Computed values

harmonic transition-state theory on RPBE//rev-vdW-DF2 run on SiIN(CH3)2(ads) → SiN(CH3)2(ads) + I(ads) on hexagonal MoSi2(10-11) (Si termination) (remark: the saddle has no imaginary mode on a rigid slab) finished: 200 °C forward rate constant, log10(k/s⁻¹) = 9.7, 300 °C forward rate constant, log10(k/s⁻¹) = 10.3, 400 °C forward rate constant, log10(k/s⁻¹) = 10.7
harmonic transition-state theory on rev-vdW-DF2 run on the reaction Ir(acac)(CO)2* + H* → Ir(CO)2* + Hacac* on Si-terminated IrSi(011) (axes b < a < c), Hacac: acetylacetone (enol), acac: acetylacetonate (remark: this method missed its lab check on barriers; only an estimate, as no saddle converged) finished: log10 k_fwd (s⁻¹ per site, unit coverages) at 200 °C = 0.8, log10 k_fwd (s⁻¹ per site, unit coverages) at 300 °C = 3.1, log10 k_fwd (s⁻¹ per site, unit coverages) at 400 °C = 4.7, lg(k_rev/s⁻¹) at 300 °C, site-normalised, unit coverages = -3.4
harmonic transition-state theory on RPBE//rev-vdW-DF2 run on the reaction MoF4* → MoF3* + F* on Mo(110) finished: 200 °C forward rate constant, log10(k/s⁻¹) = 7.0, 300 °C forward rate constant, log10(k/s⁻¹) = 8.0, 400 °C forward rate constant, log10(k/s⁻¹) = 8.7, lg(k_rev/s⁻¹) at 300 °C, site-normalised, unit coverages = 5.7
harmonic transition-state theory on r²SCAN+rVV10//rev-vdW-DF2 run on reaction Ir(acac)* → Ir* + acac* on Ir(111), acac: acetylacetonate (remark: the same calculation in rev-vdW-DF2 missed its lab check on barriers) finished: 200 °C forward rate constant, log10(k/s⁻¹) = -0.1, 300 °C forward rate constant, log10(k/s⁻¹) = 2.3, 400 °C forward rate constant, log10(k/s⁻¹) = 4.0, lg(k_rev/s⁻¹) at 300 °C, site-normalised, unit coverages = 7.6
harmonic transition-state theory on r²SCAN+rVV10//rev-vdW-DF2 run on *SiHF3 → *SiF3 + *H on C54-TiSi2(111) (Si-terminated) (remark: the same calculation in rev-vdW-DF2 missed its lab check on barriers; a pose with a barely broken bond is lower; DFT didn't follow the whole path) finished: 200 °C forward rate constant, log10(k/s⁻¹) = 9.2, 300 °C forward rate constant, log10(k/s⁻¹) = 9.5, 400 °C forward rate constant, log10(k/s⁻¹) = 9.7
harmonic transition-state theory on rev-vdW-DF2 run on elementary step CNCO* + * → CN* + CO* on Ru(10-15) (remark: this method missed its lab check on barriers; no saddle was found on the path) finished: 200 °C forward rate constant, log10(k/s⁻¹) = 13.0, 300 °C forward rate constant, log10(k/s⁻¹) = 13.1, 400 °C forward rate constant, log10(k/s⁻¹) = 13.1, lg(k_rev/s⁻¹) at 300 °C, site-normalised, unit coverages = -0.7
harmonic transition-state theory on rev-vdW-DF2 run on dissociation of SiCl2N(C(CH3)(NCH3))(CH3)* into Me-amd* and SiCl2* on Si-terminated NiSi2(111), Me-amd: N,N'-dimethylacetamidinate (remark: this method missed its lab check on barriers) finished: 200 °C forward rate constant, log10(k/s⁻¹) = 4.9, 300 °C forward rate constant, log10(k/s⁻¹) = 6.3, 400 °C forward rate constant, log10(k/s⁻¹) = 7.4, lg(k_rev/s⁻¹) at 300 °C, site-normalised, unit coverages = 6.7
harmonic transition-state theory on r²SCAN+rVV10//rev-vdW-DF2 run on CF4* dissociation to CF3* + F* at the (111) surface of rhodium (remark: the same calculation in rev-vdW-DF2 missed its lab check on barriers; the energy of spin polarization is rev-vdW-DF2's; may be too high, as its change with spin is borrowed; the slab's lower magnetic state isn't used) finished: 200 °C forward rate constant, log10(k/s⁻¹) = -10.0, 300 °C forward rate constant, log10(k/s⁻¹) = -5.9, 400 °C forward rate constant, log10(k/s⁻¹) = -2.9, lg(k_rev/s⁻¹) at 300 °C, site-normalised, unit coverages = -9.2, log10 of the reactive sticking coefficient at 300 °C = -18.5
harmonic transition-state theory on RPBE//rev-vdW-DF2 run on reaction Cu(hfac)(vtms)* → Cu(hfac)* + vtms* on Al-terminated θ-CuAl2(001) precovered with 15.9 Al per nm², 1.83 nm² cell, hfac: hexafluoroacetylacetonate, vtms: vinyltrimethylsilane, SiC5H12 (remark: the surface itself rearranges; a bond is so stretched that an adsorbate may be little more than its pieces; an adsorbed state may be short-lived; it may split as it lands; only an estimate, as no saddle converged; may be too fast, as any rise to the separated fragments isn't counted; further bonds break past the saddle) finished: 200 °C forward rate constant, log10(k/s⁻¹) = 11.3, 300 °C forward rate constant, log10(k/s⁻¹) = 11.6, 400 °C forward rate constant, log10(k/s⁻¹) = 11.8
harmonic transition-state theory on r²SCAN+rVV10//rev-vdW-DF2 run on SiC* dissociation to C* and Si* on the Al/Ir termination of IrAl(110) (remark: the same calculation in rev-vdW-DF2 missed its lab check on barriers) finished: 200 °C forward rate constant, log10(k/s⁻¹) = 7.9, 300 °C forward rate constant, log10(k/s⁻¹) = 8.8, 400 °C forward rate constant, log10(k/s⁻¹) = 9.4, lg(k_rev/s⁻¹) at 300 °C, site-normalised, unit coverages = 5.5
harmonic transition-state theory on RPBE//rev-vdW-DF2 run on reaction Ti(N(CH3)2)2Cp(NH)* → Ti(N(CH3)2)2CpN* + H* on N/Ti-terminated TiN(100) finished: 200 °C forward rate constant, log10(k/s⁻¹) = 2.4, 300 °C forward rate constant, log10(k/s⁻¹) = 4.4, 400 °C forward rate constant, log10(k/s⁻¹) = 5.7, lg(k_rev/s⁻¹) at 300 °C, site-normalised, unit coverages = 10.2
harmonic transition-state theory on rev-vdW-DF2 run on the reaction H2* + I* → HI* + H* on Si-terminated Mo3Si(110) (remark: this method missed its lab check on barriers) finished: log10 k_fwd (s⁻¹ per site, unit coverages) at 200 °C = 1.1, log10 k_fwd (s⁻¹ per site, unit coverages) at 300 °C = 3.2, log10 k_fwd (s⁻¹ per site, unit coverages) at 400 °C = 4.8, lg(k_rev/s⁻¹) at 300 °C, site-normalised, unit coverages = 13.1
harmonic transition-state theory on rev-vdW-DF2 run on *CH3 → *CH2 + *H on the Al/Ni-terminated NiAl(110) facet (remark: this method missed its lab check on barriers) finished: 200 °C forward rate constant, log10(k/s⁻¹) = 5.1, 300 °C forward rate constant, log10(k/s⁻¹) = 6.5, 400 °C forward rate constant, log10(k/s⁻¹) = 7.5, lg(k_rev/s⁻¹) at 300 °C, site-normalised, unit coverages = 8.8
harmonic transition-state theory on optB88-vdW//rev-vdW-DF2 run on reaction Al(CH3CH(CH2)CH3)2* + ScCp2Cl* → Al(CH3CH(CH2)CH3)2Cl* + ScCp2* on Al/Sc-terminated Al3Sc(111) (remark: the same calculation in rev-vdW-DF2 missed its lab check on barriers) finished: log10 k_fwd (s⁻¹ per site, unit coverages) at 200 °C = 7.7, log10 k_fwd (s⁻¹ per site, unit coverages) at 300 °C = 8.6, log10 k_fwd (s⁻¹ per site, unit coverages) at 400 °C = 9.2, lg(k_rev/s⁻¹) at 300 °C, site-normalised, unit coverages = 10.4
harmonic transition-state theory on r²SCAN+rVV10//rev-vdW-DF2 run on TaF5 + AlCl3 → AlCl3F + TaF4 reaction with all species adsorbed on Al-terminated Al3Ta(110) (remark: the same calculation in rev-vdW-DF2 missed its lab check on barriers) finished: log10 k_fwd (s⁻¹ per site, unit coverages) at 200 °C = 9.5, log10 k_fwd (s⁻¹ per site, unit coverages) at 300 °C = 10.0, log10 k_fwd (s⁻¹ per site, unit coverages) at 400 °C = 10.4, lg(k_rev/s⁻¹) at 300 °C, site-normalised, unit coverages = 8.0
harmonic transition-state theory on RPBE//rev-vdW-DF2 run on the reaction Al(CH3CH(CH2)CH3)3Cl* + Rh(PF3)2* → Al(CH3CH(CH2)CH3)2Cl* + Rh(CH3CH(CH2)CH3)(PF3)2* on Al/Rh-terminated RhAl(110) finished: log10 k_fwd (s⁻¹ per site, unit coverages) at 200 °C = -3.5, log10 k_fwd (s⁻¹ per site, unit coverages) at 300 °C = -0.7, log10 k_fwd (s⁻¹ per site, unit coverages) at 400 °C = 1.3
harmonic transition-state theory on r²SCAN+rVV10//rev-vdW-DF2 run on the reaction Al(CH3CH(CH2)CH3)2(CH3)* → Al(CH3CH(CH2)CH3)(CH3)* + CH3CH(CH2)CH3* on Al-terminated γ-TiAl(110) (remark: the same calculation in rev-vdW-DF2 missed its lab check on barriers; the slab's lower magnetic state isn't used) finished: 200 °C forward rate constant, log10(k/s⁻¹) = 11.5, 300 °C forward rate constant, log10(k/s⁻¹) = 11.8, 400 °C forward rate constant, log10(k/s⁻¹) = 12.0, lg(k_rev/s⁻¹) at 300 °C, site-normalised, unit coverages = 9.7, log10 of the reactive sticking coefficient at 300 °C = 0.0
harmonic transition-state theory on optB88-vdW//rev-vdW-DF2 run on NbI* + * → Nb* + I* on Si-terminated NbSi2(10-12), with * a surface site (remark: the same calculation in rev-vdW-DF2 missed its lab check on barriers) finished: 200 °C forward rate constant, log10(k/s⁻¹) = 3.6, 300 °C forward rate constant, log10(k/s⁻¹) = 5.1, 400 °C forward rate constant, log10(k/s⁻¹) = 6.2
harmonic transition-state theory on r²SCAN+rVV10//rev-vdW-DF2 run on splitting of surface-bound N(CH3)2 into surface-bound CH3NCH2 and one hydrogen adatom on the (001) face of beta-Mo2N terminated by molybdenum and nitrogen (remark: the same calculation in rev-vdW-DF2 missed its lab check on barriers) finished: 200 °C forward rate constant, log10(k/s⁻¹) = 8.4, 300 °C forward rate constant, log10(k/s⁻¹) = 9.1, 400 °C forward rate constant, log10(k/s⁻¹) = 9.7, lg(k_rev/s⁻¹) at 300 °C, site-normalised, unit coverages = 2.4
harmonic transition-state theory on optB88-vdW//rev-vdW-DF2 run on elementary step cyclo[CH2CH2CH2CH2CH]* → cyclo[CH2CH2CH2CHCH]* + H* on ScSi(010) (Sc/Si termination, lattice parameters c < a < b) (remark: the same calculation in rev-vdW-DF2 missed its lab check on barriers; the program warned about an electronic state) finished: 200 °C forward rate constant, log10(k/s⁻¹) = 7.0, 300 °C forward rate constant, log10(k/s⁻¹) = 8.1, 400 °C forward rate constant, log10(k/s⁻¹) = 8.9, lg(k_rev/s⁻¹) at 300 °C, site-normalised, unit coverages = 9.1
harmonic transition-state theory on RPBE//rev-vdW-DF2 run on surface reaction CH3CH2OH(ads) + N(CH3)2(ads) → HN(CH3)2(ads) + CH3CH2O(ads) on W(110) finished: log10 k_fwd (s⁻¹ per site, unit coverages) at 200 °C = 8.4, log10 k_fwd (s⁻¹ per site, unit coverages) at 300 °C = 9.2, log10 k_fwd (s⁻¹ per site, unit coverages) at 400 °C = 9.7, lg(k_rev/s⁻¹) at 300 °C, site-normalised, unit coverages = 3.6
harmonic transition-state theory on rev-vdW-DF2 run on reaction of adsorbed NH3 with adsorbed I to form adsorbed NH2 and adsorbed HI on the Al-terminated (110) facet of Al3Ti (remark: this method missed its lab check on barriers; a lower minimum lies just before the saddle) finished: log10 k_fwd (s⁻¹ per site, unit coverages) at 200 °C = -1.8, log10 k_fwd (s⁻¹ per site, unit coverages) at 300 °C = 0.5, log10 k_fwd (s⁻¹ per site, unit coverages) at 400 °C = 2.2
harmonic transition-state theory on optB88-vdW//rev-vdW-DF2 run on *SiF3CH3 → *SiF2CH3 + *F on the Ni/Si-terminated NiSi(111) facet (remark: the same calculation in rev-vdW-DF2 missed its lab check on barriers) finished: 200 °C forward rate constant, log10(k/s⁻¹) = 2.1, 300 °C forward rate constant, log10(k/s⁻¹) = 3.7, 400 °C forward rate constant, log10(k/s⁻¹) = 4.8, lg(k_rev/s⁻¹) at 300 °C, site-normalised, unit coverages = -3.2, log10 of the reactive sticking coefficient at 300 °C = -8.5
harmonic transition-state theory on r²SCAN+rVV10//rev-vdW-DF2 run on H atom transfer from adsorbed RuH2(PF3)3 to the Al-terminated RuAl(100) surface, leaving RuH(PF3)3* (remark: the same calculation in rev-vdW-DF2 missed its lab check on barriers) finished: 200 °C forward rate constant, log10(k/s⁻¹) = 11.3, 300 °C forward rate constant, log10(k/s⁻¹) = 11.5, 400 °C forward rate constant, log10(k/s⁻¹) = 11.7, lg(k_rev/s⁻¹) at 300 °C, site-normalised, unit coverages = 3.7